DFT results

Q: What does HSE06 on r2SCAN geometries give for an O atom (bonded to 3 In and 1 Ga; 2.74 Å from the defect) at an O vacancy (charge 0; the missing O was bonded to 2 In and 1 Ga; nearest metals In at 1.7 Å, In at 1.9 Å, Ga at 2.6 Å, Ga at 3.1 Å and Ga at 3.4 Å) in amorphous mixed oxide of indium, gallium and zinc in the atomic proportions 3:2:1 (remark: such values missed their lab check; a learned potential made the glass)?
A: The electric quadrupole coupling constant C_Q of the O-17 nucleus is -1.37 MHz.

Task: estimate the DFT-r2SCAN result for an O atom (bonded to 2 Ga and 1 Zn; 3.68 Å from the defect) at interstitial H (charge -1; as a hydroxyl; nearest metals Zn at 2.3 Å, Ga at 2.3 Å, Ga at 2.4 Å, Ga at 2.7 Å and Ga at 3.0 Å) in a-Ga-Zn-O (cation ratio Ga:Zn = 5:1) (remark: such values missed their lab check; a learned potential made the glass; metals trap two of the electrons; includes a lasting rearrangement of the glass).
Answer: electric quadrupole coupling constant C_Q of the O-17 nucleus 6.03 MHz and electric field gradient asymmetry parameter 0.53